Crystal; System; Functional; Remark; Initial-state O 1s core-level shift (CLS) from the mean O binding energy in the defect-free film [eV]; Initial-state O 1s core-level binding energy shift relative to the same atom in the defect-free structure [eV]
a-InZnO (In:Zn = 2:1); "O atom (bonded to 2 In and 2 Zn; 2.89 Å from the defect) at interstitial H (charge -1; as H on metal; nearest metals Zn at 1.6 Å, Zn at 1.8 Å, Zn at 2.9 Å, In at 2.9 Å and In at 3.1 Å)"; DFT-r2SCAN; "not checked against measurements; a learned potential made the glass; usually not the lowest form at this charge; without the cell's charged background, about 0.2 eV higher per unit of positive charge; with the core hole its sign may differ"; -0.15; -0.03
amorphous In-Ga-Zn-O (In:Ga:Zn = 1:3:6); "O atom (bonded to 1 Ga and 3 Zn; 3.28 Å from the defect) at interstitial H (charge +1; as a hydroxyl; nearest metals Zn at 2.4 Å, Zn at 2.4 Å, Zn at 2.5 Å, In at 2.8 Å and Ga at 2.8 Å)"; DFT-r2SCAN; "not checked against measurements; a learned potential made the glass; includes a lasting rearrangement of the glass; without the cell's charged background, about 0.2 eV higher per unit of positive charge; with the core hole its sign may differ"; 0.15; 0.15
a-InGaO (In:Ga = 1:5); "O atom (bonded to 3 Ga; 2.46 Å from the defect) at interstitial H (charge -1; as a hydroxyl; nearest metals Ga at 2.4 Å, Ga at 2.6 Å, Ga at 2.7 Å, Ga at 2.7 Å and Ga at 2.8 Å)"; DFT-r2SCAN; "not checked against measurements; a learned potential made the glass; metals trap two of the electrons, and in HSE06 such forms are almost never as stable as charge +1; without the cell's charged background, about 0.2 eV higher per unit of positive charge; with the core hole its sign may differ"; 0.44; -0.08
a-GaZnO (Ga:Zn = 1:2); "O atom (bonded to 1 Ga and 2 Zn; 3.77 Å from the defect) at an O vacancy holding one H (charge -1; as H on metal; the missing O was bonded to 1 Ga and 3 Zn; nearest metals Ga at 1.8 Å, Zn at 2.1 Å, Zn at 2.2 Å, Zn at 2.8 Å and Zn at 3.2 Å)"; DFT-r2SCAN; "not checked against measurements; a learned potential made the glass; metals trap two of the electrons, and in HSE06 such forms are almost never as stable as charge +1; without the cell's charged background, about 0.2 eV higher per unit of positive charge; with the core hole its sign may differ"; -0.18; -0.10
amorphous In-Ga-Zn-O (In:Ga:Zn = 2:3:1); "O atom (bonded to 2 In and 1 Ga; 2.79 Å from the defect) at an O vacancy (charge 0; the missing O was bonded to 2 Ga and 1 Zn; nearest metals Ga at 1.5 Å, Zn at 1.8 Å, In at 2.5 Å, Ga at 3.0 Å and Zn at 3.2 Å)"; DFT-r2SCAN; "not checked against measurements; a learned potential made the glass; with the core hole its sign may differ"; 0.03; -0.26
amorphous In-Ga-Zn-O (In:Ga:Zn = 3:2:1); "O atom (bonded to 3 In and 1 Ga; 3.61 Å from the defect) at an O vacancy holding one H (charge -1; as H on metal; the missing O was bonded to 2 In and 1 Ga; nearest metals Ga at 1.7 Å, In at 1.8 Å, In at 2.2 Å, Ga at 3.1 Å and Ga at 3.4 Å)"; DFT-r2SCAN; "not checked against measurements; a learned potential made the glass; it may ionize in a larger cell; metals trap two of the electrons, and in HSE06 such forms are almost never as stable as charge +1; without the cell's charged background, about 0.2 eV higher per unit of positive charge; with the core hole its sign may differ"; -0.19; 0.08
a-InZnO (In:Zn = 1:2); "O atom (bonded to 2 In and 2 Zn; 3.02 Å from the defect) at an O vacancy (charge 0; the missing O was bonded to 2 In and 2 Zn; nearest metals In at 1.7 Å, Zn at 2.1 Å, Zn at 2.4 Å, In at 2.6 Å and Zn at 3.2 Å)"; DFT-r2SCAN; "not checked against measurements; a learned potential made the glass; it may ionize in a larger cell; with the core hole its sign may differ"; -0.15; 0.02
amorphous InGaZnO4 of low density (5.53 g/cm³); "O atom (bonded to 3 In and 1 Zn; 3.15 Å from the defect) at an O vacancy holding one H (charge -1; as H on metal; the missing O was bonded to 3 In and 1 Zn; nearest metals Zn at 2.1 Å, In at 2.3 Å, In at 2.5 Å, In at 2.5 Å and In at 2.8 Å)"; DFT-r2SCAN; "not checked against measurements; a learned potential made the glass; it may ionize in a larger cell; metals trap two of the electrons, and in HSE06 such forms are almost never as stable as charge +1; without the cell's charged background, about 0.2 eV higher per unit of positive charge; with the core hole its sign may differ"; 0.09; -0.16
amorphous In-Ga-Zn oxide (In:Ga:Zn = 2:1:3); "O atom (bonded to 2 In and 2 Zn; 3.32 Å from the defect) at an O vacancy holding one H (charge -1; as H on metal; the missing O was bonded to 2 In and 2 Zn; nearest metals Zn at 1.5 Å, In at 1.7 Å, Zn at 2.1 Å, In at 2.5 Å and In at 3.5 Å)"; DFT-r2SCAN; "not checked against measurements; a learned potential made the glass; it may ionize in a larger cell; metals trap two of the electrons, and in HSE06 such forms are almost never as stable as charge +1; without the cell's charged background, about 0.2 eV higher per unit of positive charge; with the core hole its sign may differ"; -0.07; -0.08
amorphous In-Ga-Zn-O (In:Ga:Zn = 1:2:1); "O atom (neighbours Ga at 1.89 Å (which has 4 O), Ga at 1.94 Å (5 O), Ga at 1.95 Å (4 O); 3.29 Å from the defect) at an O vacancy (charge +2; the missing O was bonded to 1 In and 2 Ga; nearest metals Ga at 2.1 Å, Ga at 2.3 Å, In at 3.2 Å, In at 3.4 Å and Ga at 3.5 Å)"; DFT-r2SCAN; "not checked against measurements; a learned potential made the glass; the structure isn't a minimum in HSE06; includes a lasting rearrangement of the glass; without the cell's charged background, about 0.2 eV higher per unit of positive charge; with the core hole its sign may differ"; 0.78; 0.82
a-InGaO (In:Ga = 2:1); "O atom (bonded to 3 Ga; to 1 In and 2 Ga without the defect; 2.16 Å from the defect) at an O vacancy (charge 0; the missing O was bonded to 2 In and 2 Ga; nearest metals In at 1.8 Å, Ga at 1.8 Å, In at 2.1 Å, Ga at 2.3 Å and Ga at 3.7 Å)"; DFT-r2SCAN; "not checked against measurements; a learned potential made the glass; with the core hole its sign may differ"; 0.16; 0.04
a-InGaO (In:Ga = 3:1); "O atom (bonded to 3 In and 1 Ga; 3.06 Å from the defect) at interstitial H (charge +1; as a hydroxyl; nearest metals Ga at 2.4 Å, In at 2.6 Å, In at 2.7 Å, In at 3.4 Å and In at 3.6 Å)"; DFT-r2SCAN; "not checked against measurements; a learned potential made the glass; without the cell's charged background, about 0.2 eV higher per unit of positive charge; with the core hole its sign may differ"; 0.91; 0.17
a-InGaO (In:Ga = 1:2); "O atom (neighbours Ga at 1.90 Å (which has 4 O), Ga at 1.97 Å (5 O), In at 2.20 Å (5 O), In at 2.24 Å (6 O); 2.45 Å from the defect) at an O vacancy holding one H (charge +1; as H on metal; the missing O was bonded to 1 In and 2 Ga; nearest metals Ga at 1.7 Å, In at 2.0 Å, Ga at 2.6 Å, Ga at 3.3 Å and In at 3.4 Å)"; DFT-r2SCAN; "not checked against measurements; a learned potential made the glass; without the cell's charged background, about 0.2 eV higher per unit of positive charge; with the core hole its sign may differ"; 0.88; 0.49
a-InZnO (In:Zn = 1:5); "O atom (bonded to 4 Zn; 3.12 Å from the defect) at an O vacancy holding one H (charge +1; as H on metal; the missing O was bonded to 2 In and 2 Zn; nearest metals Zn at 2.0 Å, In at 2.2 Å, Zn at 2.3 Å, In at 2.4 Å and In at 2.8 Å)"; DFT-r2SCAN; "not checked against measurements; a learned potential made the glass; without the cell's charged background, about 0.2 eV higher per unit of positive charge; with the core hole its sign may differ"; -0.38; 0.12
amorphous In-Ga-Zn-O (In:Ga:Zn = 2:1:2); "O atom (bonded to 1 Ga and 3 Zn; 3.50 Å from the defect) at interstitial H (charge +1; as a hydroxyl; nearest metals Zn at 2.5 Å, Zn at 2.6 Å, In at 2.8 Å, In at 2.8 Å and In at 3.2 Å)"; DFT-r2SCAN; "not checked against measurements; a learned potential made the glass; includes a lasting rearrangement of the glass; without the cell's charged background, about 0.2 eV higher per unit of positive charge; with the core hole its sign may differ"; -0.13; -0.18
a-GaZnO (Ga:Zn = 1:1); "O atom (bonded to 2 Ga and 1 Zn; 3.52 Å from the defect) at an O vacancy holding one H (charge +1; as H on metal; the missing O was bonded to 2 Ga and 1 Zn; nearest metals Ga at 1.6 Å, Ga at 2.0 Å, Zn at 2.5 Å, Zn at 3.1 Å and Zn at 3.3 Å)"; DFT-r2SCAN; "not checked against measurements; a learned potential made the glass; without the cell's charged background, about 0.2 eV higher per unit of positive charge; with the core hole its sign may differ"; 0.29; 0.02
a-InGaO (In:Ga = 1:1); "O atom (bonded to 2 In and 1 Ga; 3.28 Å from the defect) at an O vacancy holding one H (charge -1; as H on metal; the missing O was bonded to 3 In and 1 Ga; nearest metals In at 1.6 Å, Ga at 1.7 Å, In at 2.4 Å, In at 2.4 Å and Ga at 3.6 Å)"; DFT-r2SCAN; "not checked against measurements; a learned potential made the glass; metals trap two of the electrons, and in HSE06 such forms are almost never as stable as charge +1; without the cell's charged background, about 0.2 eV higher per unit of positive charge; with the core hole its sign may differ"; -0.51; -0.27
a-InZnO (In:Zn = 1:1); "O atom (bonded to 1 In and 3 Zn; 3.59 Å from the defect) at an O vacancy (charge +2; the missing O was bonded to 1 In and 2 Zn; nearest metals Zn at 2.0 Å, Zn at 2.1 Å, In at 2.2 Å, Zn at 3.4 Å and Zn at 3.6 Å)"; DFT-r2SCAN; "not checked against measurements; a learned potential made the glass; without the cell's charged background, about 0.2 eV higher per unit of positive charge; with the core hole its sign may differ"; -0.22; 0.19
amorphous Ga-Zn oxide (Ga:Zn = 2:1); "O atom (bonded to 1 Ga and 2 Zn; 3.21 Å from the defect) at interstitial H (charge -1; as a hydroxyl; nearest metals Ga at 2.5 Å, Zn at 2.5 Å, Ga at 2.5 Å, Ga at 2.7 Å and Ga at 2.8 Å)"; DFT-r2SCAN; "not checked against measurements; a learned potential made the glass; metals trap two of the electrons; without the cell's charged background, about 0.2 eV higher per unit of positive charge; with the core hole its sign may differ"; -0.83; -0.08
a-InZnO (In:Zn = 5:1); "O atom (neighbours Zn at 1.97 Å (which has 4 O), In at 2.10 Å (5 O), Zn at 2.10 Å (4 O), In at 2.33 Å (6 O); 1.61 Å from the defect) at an O vacancy (charge +2; the missing O was bonded to 1 In and 2 Zn; nearest metals Zn at 2.0 Å, Zn at 2.1 Å, In at 2.3 Å, Zn at 3.2 Å and In at 3.6 Å)"; DFT-r2SCAN; "not checked against measurements; a learned potential made the glass; without the cell's charged background, about 0.2 eV higher per unit of positive charge; with the core hole its sign may differ"; 0.46; 0.83
a-GaZnO (Ga:Zn = 1:5); "O atom (bonded to 4 Zn; 3.52 Å from the defect) at interstitial H (charge +1; as a hydroxyl; nearest metals Zn at 2.4 Å, Zn at 2.5 Å, Zn at 2.6 Å, Zn at 2.8 Å and Zn at 2.8 Å)"; DFT-r2SCAN; "not checked against measurements; a learned potential made the glass; without the cell's charged background, about 0.2 eV higher per unit of positive charge; with the core hole its sign may differ"; 0.06; 0.02
amorphous In-Ga-Zn oxide (In:Ga:Zn = 3:1:1); "O atom (bonded to 4 In; 3.20 Å from the defect) at an O vacancy holding one H (charge +1; as H on metal; the missing O was bonded to 2 In and 1 Ga; nearest metals Ga at 1.8 Å, In at 2.1 Å, In at 2.6 Å, In at 3.2 Å and In at 3.7 Å)"; DFT-r2SCAN; "not checked against measurements; a learned potential made the glass; without the cell's charged background, about 0.2 eV higher per unit of positive charge; with the core hole its sign may differ"; 0.93; 0.23
amorphous In-Ga-Zn-O (In:Ga:Zn = 3:1:2); "O atom (bonded to 2 In and 1 Ga; 3.56 Å from the defect) at an O vacancy holding one H (charge -1; as H on metal; the missing O was bonded to 1 In and 3 Zn; nearest metals Zn at 1.7 Å, Zn at 1.9 Å, In at 2.0 Å, Zn at 2.1 Å and Zn at 3.3 Å)"; DFT-r2SCAN; "not checked against measurements; a learned potential made the glass; it may ionize in a larger cell; metals trap two of the electrons, and in HSE06 such forms are almost never as stable as charge +1; without the cell's charged background, about 0.2 eV higher per unit of positive charge; with the core hole its sign may differ"; -0.23; -0.22
amorphous In-Ga-Zn-O (In:Ga:Zn = 5:1:3); "O atom (bonded to 2 In and 2 Zn; 2.99 Å from the defect) at an O vacancy (charge +2; the missing O was bonded to 3 In and 1 Zn; nearest metals Zn at 2.2 Å, In at 2.4 Å, In at 2.5 Å, In at 2.6 Å and In at 3.0 Å)"; DFT-r2SCAN; "not checked against measurements; a learned potential made the glass; without the cell's charged background, about 0.2 eV higher per unit of positive charge; with the core hole its sign may differ"; 0.33; 0.11